Computed values

hexagonal NiSi (P63/mmc, #194), starting from the wurtzite structure by MACE-MPA-0 (machine-learned potential) -> structural energy difference relative to the P213 form 405.6 meV per atom
B2 CoSi by LDA (remark: doubtful: it includes the strain energy of another functional's geometry) -> structural energy difference relative to the P213 form 217.1 meV per atom
cubic FeSi (Pm-3m, #221) by LDA (remark: doubtful: it includes the strain energy of another functional's geometry) -> structural energy difference relative to the P213 form 1.70 meV per atom